| Crystal | Symmetry | Case | Theory | Result |
|---|---|---|---|---|
| thortveitite (Sc2Si2O7) | C2/m | +0.5% uniaxial strain along [001] | rigid-ion Morse (force field) | elastic strain energy 0.182 meV per atom; uniaxial stress (tension positive) 0.974 GPa |
| Ba2ZnTe2F2 | P-4m2 | +3.38% shear strain between [001] and [100] | SevenNet-0 (machine-learned potential) | elastic strain energy 1.946 meV per atom; shear stress σ_s 0.669 GPa |
| tetragonal Al4PAs2Sb | P-42m | uniaxial [110] strain of -1.2% | PET-OMat-S (machine-learned potential) | elastic strain energy 1.131 meV per atom; uniaxial stress (tension positive) -1.211 GPa |
| tetragonal GeSi3 | I-42d | +3% [100] uniaxial strain, lateral dimensions fixed | DFT-PBEsol | elastic strain energy 8.358 meV per atom; uniaxial stress (tension positive) 4.279 GPa |
| trigonal CsInW2O8 | P-3m1 | (10-10) plane strained biaxially by -2% | DFT (r2SCAN) | elastic strain energy 2.676 meV per atom; mean biaxial stress (tension positive) -1.075 GPa |
| 4H-ZnS | P63mc | +2.4% biaxial strain in the (0001) plane | DFT-PBEsol | elastic strain energy 9.995 meV per atom; mean biaxial stress (tension positive) 3.540 GPa |
| rhombohedral Al2AsSb | R3m | +1% [11-20] uniaxial strain, lateral dimensions fixed | DFT-PBEsol | elastic strain energy 0.837 meV per atom; uniaxial stress (tension positive) 1.069 GPa |
| monoclinic LiVF6 | C2/m | uniaxial [001] strain of -2.4% | r2SCAN+D3(BJ) | elastic strain energy 0.744 meV per atom; uniaxial stress (tension positive) -0.841 GPa |